First-principles data

* NaLaOsO$_{6}$ (space group P312): r2SCAN meta-GGA heat of formation -1.91 eV per atom
* Sr8Ge3N4 (space group Cc): r²SCAN+rVV10 heat of formation -0.80 eV per atom